Formula; Space group; System; Functional; Remark; Surface formation energy [J m-2]
InGaBi2(11-20); R-3m; 8.5 Å thick; r²SCAN; doubtful: it includes the strain energy of another functional's geometry; 0.42
NiAs-type NiTe(11-20); P63/mmc; 7.9 Å thick; PET-OMat-S (machine-learned potential); -; 0.48
Ta2AsP; Imm2; (010) surface, 3.4 Å film; GGA-PBE; -; 1.75
Mn(1 1 1); Fm-3m; 18.2 Å thick; RPBE; doubtful: it includes the strain energy of another functional's geometry; 2.57
GePbCSn(11-20); P3m1; 6.1 Å thick; LDA; doubtful: it includes the strain energy of another functional's geometry; 0.12
GaAlNAs(11-20); P3m1; 7.0 Å thick; LDA; -; 0.25
In4AlP3As2(11-20); R3m; 4.2 Å thick; GGA-PBEsol; -; 0.52
Ta2WSi6(0 0 1); C222; 19.6 Å thick; MACE-MPA-0 (machine-learned potential); -; 2.05
NiFe(11-20); R-3m; 3.8 Å thick; EAM (force field); -; 1.87
TiNbCN(11-20); P3m1; 7.4 Å thick; GGA-PBEsol; -; 2.66
B11 ZrAg(0 0 1); P4/nmm; 13.1 Å thick; MACE-MPA-0 (machine-learned potential); -; 2.27
TaNbRu2(1 1 0); P4/mmm; 4.3 Å thick; PET-MAD-S 1.6 (machine-learned potential); -; 2.58